Pca2_1 Hf0.5Zr0.5O2:(Gd,Si) with 6.25% Gd and 3.12% Si on the cation sublattice and 1.56% charge-compensating V_O on the O sublattice, at zero stress, single quasirandom Zr15Hf14Gd2SiO63 supercell without domain walls, tensor axes: 1 long axis, 3 along P (P = 0 in fluorite) by DFT-r2SCAN (remark: not checked against measurements) => second-order elastic constant C11 319 GPa, second-order elastic constant C22 369 GPa, second-order elastic constant C33 374 GPa, second-order elastic constant C23 124 GPa, second-order elastic constant C13 107 GPa, second-order elastic constant C12 125 GPa